crystal	symmetry	functional	magnetization M [Bohr magnetons per atom]
monoclinic Li₂ZnF₄	C2/m	r2SCAN	0.00
hexagonal Ba₂Pd₂I	P6₃/mmc	r²SCAN+rVV10	0.00
orthorhombic barium cerate	Imma	r2SCAN	0.00
tetragonal Zr₄PtCu	I422	r2SCAN	0.00
rhombohedral LuAl(BO₃)₂	R3̄	PBE0	0.00
tetragonal SrMgIn₈	P4/m	PBEsol	0.00
trigonal aluminum arsenite	P3̄1m	r²SCAN+D4	0.00
BaAgBi	P63/mmc	r2SCAN	0.00